Simulation summary

An O atom (bonded to 1 In, 2 Ga and 1 Zn; 3.01 Å from the defect) at an O vacancy (charge 0; the missing O was bonded to 2 In and 1 Ga; nearest metals Ga at 1.5 Å, In at 1.7 Å, In at 2.5 Å, Ga at 2.8 Å and Zn at 3.1 Å) in amorphous oxide with a metal composition of In:Ga:Zn = 2:3:1 was studied in HSE06 on r²SCAN geometries (remark: such values missed their lab check; a learned potential made the glass), where its quadrupole coupling C_Q of ¹⁷O equals -2.66 MHz. Within HSE06 on r²SCAN geometries, an O atom (bonded to 3 In and 1 Ga; 3.96 Å from the defect) at an O vacancy holding one H (charge +1; as H on metal; the missing O was bonded to 1 In, 1 Ga and 1 Zn; nearest metals Ga at 1.7 Å, In at 2.0 Å, Zn at 3.2 Å, Ga at 3.2 Å and In at 3.7 Å) in amorphous In-Ga-Zn oxide (In:Ga:Zn = 3:2:1) (remark: such values missed their lab check; a learned potential made the glass; includes a lasting rearrangement of the glass) is found to have a quadrupole coupling C_Q of ¹⁷O of 2.21 MHz. Within LAK on r²SCAN geometries, an O atom (bonded to 4 In; to 3 In without the defect; 3.33 Å from the defect) at an O vacancy (charge 0; the missing O was bonded to 2 In and 1 Zn; nearest metals Zn at 1.7 Å, In at 2.1 Å, In at 2.5 Å, Zn at 2.7 Å and In at 3.0 Å) in a-InZnO (In:Zn = 5:1) (remark: such values missed their lab check; a learned potential made the glass; it may ionize in a larger cell) is found to have a quadrupole coupling C_Q of ¹⁷O of -2.54 MHz. An O atom (bonded to 1 In, 1 Ga and 1 Zn; 3.79 Å from the defect) at an O vacancy (charge +2; the missing O was bonded to 2 Ga and 1 Zn; nearest metals Ga at 1.9 Å, Zn at 2.1 Å, Ga at 2.6 Å, Ga at 3.4 Å and Ga at 3.4 Å) in amorphous oxide with a metal composition of In:Ga:Zn = 1:4:1 was studied in HSE06 on r²SCAN geometries (remark: such values missed their lab check; a learned potential made the glass; includes a lasting rearrangement of the glass; the sign means little, as η is near 1), where its quadrupole coupling C_Q of ¹⁷O equals -5.52 MHz.